DFT results

At the PBEsol level, TaPd (Pmma) (remark: without LO-TO splitting) shows a highest optical phonon frequency at Γ of 201 cm-1. According to PET-OMAD-S (machine-learned potential), BeCdSi₂As₄ (#82) (remark: without LO-TO splitting) has a highest optical phonon frequency at Γ of 489 cm-1. At the PET-MAD-S 1.6+D3(BJ) (machine-learned potential) level, SrZnO2 (Pnma) (at 8 GPa) (remark: without LO-TO splitting) shows a highest optical phonon frequency at Γ of 626 cm-1. According to r²SCAN, LaPdSi (#187) (remark: without LO-TO splitting) has a highest optical phonon frequency at Γ of 298 cm-1.